Simulation summary

Ge₄SeS₃ [#2], Bi-for-Se substitution (Bi_Se), ordered alloy / HSE06 / Bi–Ge nearest-neighbour bond length for charge +1 2.77 Å / off-center displacement of Bi (charge state +1) 0.30 Å / Bi–Ge nearest-neighbour bond length for charge 0 2.75 Å / off-center displacement of Bi (charge state 0) 0.02 Å / Bi–Ge nearest-neighbour bond length for charge -1 2.73 Å / off-center displacement of Bi (charge state -1) 0.21 Å
reaction iPr-amd* → CH3CH(CH3)NCCH3* + CH3CH(CH3)N* on Al-terminated Ni2Al3(10-11), iPr-amd: N,N'-diisopropylacetamidinate / r2SCAN+rVV10//rev-vdW-DF2 (remark: the same calculation in rev-vdW-DF2 missed its lab check) / barrier height from the adsorbed reactant to the transition state 0.57 eV
bare amorphous InGaZnO4, loss peak (mostly the antisymmetric deformation of CH3 bonded to Al) in the infrared difference spectrum (after less before, reacting groups only, field normal to the surface, 20 cm-1 line width) of the step AlMe2* → AlMe* + Me* (earlier: AlMe3 monomer dissociates at its bond to Me), 1.2 nm² cell / r2SCAN+rVV10 (remark: not checked against measurements; one small patch, and a learned potential made the glass; the product may have lower forms) / loss of infrared intensity per cell, expressed as that of a single line of equal height 2.0 km/mol
periclase (MgO), Tc-for-Mg substitution (Tc_Mg), charge +1, spin 1, about D4h symmetry, nucleus: Tc with 6 O at 2.05 to 2.12 Å, part of the defect and with the most spin / DD-PBE0 on HSE06 geometries (remark: not checked against measurements) / eQV_zz/h for the technetium-99 nucleus -42.6 MHz
the gas-phase protolysis TiClI3 + HCl → TiCl2I2 + HI / ωB97X-D3(BJ) / d(Ti-I) for the reacting bond of reactant 1 2.49 Å / Mayer bond order of the reacting Ti-I bond in the first reactant 1.32 / Ti Hirshfeld charge (first reactant) 0.23 e / length of the hydrogen–chlorine bond that reacts in the second reactant 1.28 Å / BO_Mayer(H–Cl) of the reacting bond in reactant 2 0.99
AlH₂(N(CH₃)₃)(ads) → AlH(N(CH₃)₃)(ads) + H(ads) on Pt(111) / harmonic transition-state theory on rev-vdW-DF2 (remark: this method missed its lab check on barriers; a pose with a barely broken bond is lower; the path may rise further; only an estimate, as no saddle converged) / log₁₀ of the forward rate constant kf (s⁻¹) at 200 °C 10.3 / log₁₀ of the forward rate constant kf (s⁻¹) at 300 °C 10.7 / log₁₀ of the forward rate constant kf (s⁻¹) at 400 °C 11.0 / log10 of the reverse rate coefficient in s⁻¹ per surface site at 300 °C, for unit coverages of the reacting species -17.7
a-SiBCN (8 at.% H, Si₂₈B₂₄N₅₄C₈H₁₀ supercell), one NO molecule, at one cell's bottleneck, in a ring of 5 Si, 2 B and 7 N atoms, centred 1.27 Å from the nearest atom of the undisturbed glass, closest contact N to H 2.08 Å / r2SCAN on r2SCAN+rVV10 geometries (remark: not checked against measurements; the glass is a bond-switching model; the search can miss sites where the gas takes an electron or reacts; for the intact gas, which may also react with the glass; a structure isn't fully relaxed; another electronic state may be lower) / diffusion activation energy ED (maximum along the most favourable pathway through the glass, measured from the most stable site) 1.20 eV
HfO2 [Pca21], Ta on Hf's site next to interstitial H, in its lowest form at each charge / DD-r2SCAN (remark: the pair may not be bound; not checked against measurements) / minimum principal component of the elastic dipole tensor, charge state +2, Fermi level at the valence band maximum (positive for expansion) -9.1 eV / second-largest principal value of the elastic dipole tensor Pij at q = +2 with the Fermi level at the valence band edge (positive sign for expansion) -1.8 eV / largest principal value of the elastic dipole tensor in charge state +2 with the Fermi level at the VBM (positive for lattice expansion) 3.1 eV
gaseous Hf(iPr)(NMe2)3, name: tris(dimethylamido)(isopropyl)hafnium / binary-encounter-Bethe (BEB) theory on Hartree-Fock orbitals with an ωB97M-V threshold (remark: not checked against measurements) / total electron-impact ionization cross section Q_ion(8 eV) 0.0585 Å² / total electron-impact ionization cross section Q_ion(10 eV) 0.774 Å² / total electron-impact ionization cross section Q_ion(12 eV) 2.05 Å² / total electron-impact ionization cross section Q_ion(15 eV) 5.04 Å² / total electron-impact ionization cross section Q_ion(20 eV) 12.5 Å² / total electron-impact ionization cross section Q_ion(30 eV) 23.9 Å²
amorphous ternary oxide containing gallium and zinc in a mole ratio of 1 to 1, Zn atom (bonded to 3 O and 1 H; to 4 O without the defect; 2.10 Å from the defect) at an O vacancy holding one H (charge +1; as H on metal; the missing O was bonded to 1 Ga and 3 Zn; nearest metals Ga at 1.9 Å, Zn at 2.1 Å, Zn at 2.7 Å, Ga at 2.8 Å and Zn at 3.1 Å) / HSE06 on r2SCAN geometries (remark: such values missed their lab check; a learned potential made the glass) / zinc-67 quadrupolar coupling C_Q 49.6 MHz
reaction RuCp2* + H* → Ru(Cp)* + CpH* on Al-terminated RuAl(100) precovered with 16.1 H per nm², 1.61 nm² surface supercell / RPBE//rev-vdW-DF2 (remark: the layer rearranges into a higher form than its reference, and a lower one may exist; DFT didn't follow the whole path) / ETS − EIS, with the reactants adsorbed separately as the initial state 1.83 eV
a regular Si-O bond near the interface of amorphous Y2O3 on amorphous SiO2, 0.7 Å into the amorphous SiO2 from interface 1, total charge 0, reaction: Si-O + H2 → Si-H + H-O / r2SCAN+rVV10 (remark: one path at one site in one model; may include a change elsewhere in the stack; not checked against measurements) / ETS − EIS 1.30 eV / backward barrier 1.39 eV / reaction energy -0.09 eV
4H-SiC [P63mc], Al on Si's site next to Be on Si's site, in its lowest form at each charge / HSE06 (remark: the pair may not be bound; not checked against measurements) / minimum principal component of the elastic dipole tensor, charge state -2, Fermi level at the valence band maximum (positive for expansion) 1.6 eV / second-largest principal value of the elastic dipole tensor Pij at q = -2 with the Fermi level at the valence band edge (positive sign for expansion) 4.0 eV / largest principal value of the elastic dipole tensor in charge state -2 with the Fermi level at the VBM (positive for lattice expansion) 10.3 eV
the aqueous cleavage of the Ge-Ge bond of Ge(GeH3)(OH)2-GeH3 (a cluster model of germanium) by OH⁻, no further explicit waters, etchant at 1 mol/L, associative path / r2SCAN-D4/SMD//B3LYP-D4 (remark: this method missed its lab check; the change with temperature is unreliable; with so few waters the barrier may be far off; ωB97M-V's barriers for Ge and SiGe are far above those from measured etch rates) / log10 of the per-bond transition state theory rate in s⁻¹ at 80 °C in 1 M etchant 6.5
zinc blende ZnO with Hf on 2.08% of the cation sites and compensating vacancies on 2.08% of the cation sites, stress-free, one quasi-random Zn46HfO48 cell / LDA (remark: not checked against measurements) / total energy relative to the wurtzite structure 21.1 meV per formula unit
bare (1-102) surface of α-Al₂O₃, surface Al atom (bonded to 5 O, and to O of the adsorbate; 0.1 Å below the adsorbate-free surface's top heavy atom; one of 2 alike) beside intact adsorbed acetic acid, surface coverage 0.82 nm⁻² / r2SCAN+rVV10 (remark: at best metastable, as a reacted form is lower) / shortest Al-O bond distance 1.80 Å / largest bonded Al–O distance 2.12 Å / bond length between surface Al and adsorbate O 1.85 Å
zincite (ZnO), Cr-for-Zn substitution (Cr_Zn), 1 × 10^20 defects per cm^3, each with charge +2 and 2 unpaired electrons, no scattering by free carriers, mean over crystal directions / r2SCAN + T-matrix and Boltzmann transport (remark: this method missed its lab check on dopants that give free carriers; the defect's scattering is probably a little low; leaves out scattering by the defect's spin or reorientation) / relative decrease in lattice thermal conductivity κL at 300 K 24 % / extra thermal resistivity at T = 300 K 6.7 m K/kW
H/Si(100)-(2×1) at 1 ML coverage (one H on each dimerized Si), band of the antisymmetric deformation of CH3 bonded to C (2 modes per cell) at the reacting site after the step Si-H* + Ru(EtCp)(dmpd) → Si-Ru(EtCp)* + Hdmpd (dmpd = 2,4-dimethylpentadienyl), 1.2 nm² supercell / r2SCAN+rVV10 (remark: not checked against measurements; the product may have lower forms) / infrared intensity per cell for polarization perpendicular to the surface 1.2 km/mol
Zr–O bond cleavage in the zirconium silicate cluster model Zr(OH)₃–OSi(OH)₃ by HF with H₃O⁺ in aqueous solution, 3 extra explicit H2O, [preassociated etchant] = 1 M, via initial coordination of the entering group to the metal / r2SCAN-D4/SMD//B3LYP-D4 (remark: this method missed its lab check; includes the metal's uptake of water; the metal may hold too few waters; forms with a further bridge, which can be much lower, were left out) / ΔG(TS2, 3 H transfers) vs. separated reactants at 25 °C -83.0 kJ/mol / G(TS3, Zr-O breaking) − ΣG(isolated reactants) at 25 °C -59.2 kJ/mol
homogeneous gas reaction in which ReF₆ and SiCl₄ swap ligands to yield ReClF₅ and SiCl₃F / r2SCAN-D4//ωB97X-D3(BJ) (remark: not checked against measurements; strong spin-orbit coupling is left out) / 298 K reaction enthalpy -46.3 kJ/mol
the aqueous oxidation of the Si-Ge bond of Si(GeH3)2(OH)-GeH3 (a cluster model of SiGe) by peracetic acid with HF, 3 further explicit waters, etchant at 1 mol/L, its parts already together, multistep oxidation / ωB97M-V/SMD//B3LYP-D4 (remark: this method missed its lab check; the change with temperature is unreliable; ωB97M-V's barriers for Ge and SiGe are far above those from measured etch rates) / activation free energy at 80 °C (largest rise from the reactants or any earlier minimum) 96.8 kJ/mol / per-bond log10 TST rate (rate in s⁻¹) for 1 M preassociated etchant at T = 80 °C -1.4
MoC [P-6m2], Pt migration by the vacancy mechanism, on C's site, paired with a vacancy of C / RPBE on r2SCAN geometries (remark: the same calculation in r2SCAN missed its lab check; an upper bound) / activation energy of diffusion at a fixed vacancy concentration 2.00 eV
Cu [#225], F randomly substituted for Cu, N_defects/N_sites = 12.0/100 / PBEsol (remark: the lattice partly rebuilt itself on relaxing) / typical F–F NN distance 2.54 Å / typical distance d(F–Cu) to the closest Cu atom 2.08 Å / typical Cu–Cu NN distance 2.45 Å
wz-GaN with a cation-site In concentration of 8.33%, (0001) film biaxially strained by -2%, one Ga₄₄In₄N₄₈ SQS, P reversal in 48 f.u., lowest path found, path unconstrained / r2SCAN (remark: not checked against measurements) / activation barrier for ferroelectric switching 121.9 meV per formula unit